Calculated properties

formula	space group	system	method	remark	γ_surf [J m⁻²]
MgNi	P63/mmc	(10-10) surface, 8.6 Å film	LDA	doubtful: it includes the strain energy of another functional's geometry	1.84
AgGa2PtSr	P4/nmm, no. 129	(100) surface, film thickness 8.8 Å	PBEsol	-	1.00
HLaS2	P21/m, no. 11	(110) surface, film thickness 10.1 Å	optB88-vdW	-	0.92
LaMgPd	P-62m, no. 189	(10-10) surface, film thickness 19.8 Å	r²SCAN+SOC	doubtful: it includes the strain energy of another functional's geometry	1.04
Ag5La4Pd2	P2/m, no. 10	(100) surface, film thickness 14.8 Å	MACE-MPA-0 (machine-learned potential)	-	0.70
zinc-blende AlAs	F-43m	(110) surface, 6.0 Å film	PBEsol+SOC	doubtful: it includes the strain energy of another functional's geometry	0.87
CrNi5Zn4	P4/mmm, no. 123	(110) surface, film thickness 5.5 Å	PBEsol	doubtful: the cells may be in different spin or electronic states, so their differences needn't come from the stated change	2.05
AlBCu2S4	I-4, no. 82	(100) surface, film thickness 10.1 Å	PET-MAD-S 1.6 (machine-learned potential)	-	1.15
AlAs2In2Sb	I-4m2, no. 119	(100) surface, film thickness 4.3 Å	r²SCAN+SOC	doubtful: it includes the strain energy of another functional's geometry	0.48
CHfInNb	P-3m1, no. 164	(11-20) surface, film thickness 8.1 Å	PBEsol	-	2.45
CaLaSe2	I41/amd	(001) surface, 8.9 Å film	HSE06	doubtful: it includes the strain energy of another functional's geometry	0.44
Ca2CdSb2	Pnma, no. 62	(100) surface, film thickness 10.7 Å	r²SCAN	-	0.44
CaGa2Pt2Sc	P-3m1, no. 164	(11-20) surface, film thickness 8.7 Å	r²SCAN+SOC	doubtful: it includes the strain energy of another functional's geometry	1.43
Al3La2MgPt2	Cm, no. 8	(010) surface, film thickness 10.8 Å	PBEsol	-	1.32
HgSnYb	P63mc, no. 186	(11-20) surface, film thickness 9.6 Å	r²SCAN	doubtful: it includes the strain energy of another functional's geometry	0.94
K2NiF4-type O4Sr2Ti	-	(100) surface, film thickness 9.7 Å	MS-B86bl	doubtful: it includes the strain energy of another functional's geometry	0.93
IrO4Ru	I41md, no. 109	(100) surface, film thickness 9.5 Å	PBEsol	-	1.60
NbPtPd4	Cmmm	(100) surface, 5.9 Å film	r²SCAN	-	2.07
Al2Fe3Ti	P4/mmm, no. 123	(110) surface, film thickness 12.2 Å	PBEsol	-	2.42
Ra2SrPo3	P-3m1	(10-10) surface, 13.1 Å film	HSE06	doubtful: it includes the strain energy of another functional's geometry	0.63
AgAlSe2	P3m1	(11-20) surface, 3.7 Å film	optB88-vdW	doubtful: it includes the strain energy of another functional's geometry	0.16
MgMoZr2	P4/mmm, no. 123	(110) surface, film thickness 9.6 Å	r²SCAN	-	1.73
AuP4Sn5	I4/mmm, no. 139	(100) surface, film thickness 7.8 Å	PET-MAD-S 1.6 (machine-learned potential)	-	0.51
BaNi3	R-3m	(11-20) surface, 12.2 Å film	PBEsol	-	1.33